Calculated properties

- Al<sub>6</sub>As<sub>5</sub>BP<sub>2</sub> (Imm2, orthorhombic), (001) biaxial strain, ε = -0.5%: GFN1-xTB (tight binding) total energy per atom referenced to zero strain 0.349 meV per atom, average in-plane stress (σ<sub>xx</sub> + σ<sub>yy</sub>)/2 (tensile > 0) -0.546 GPa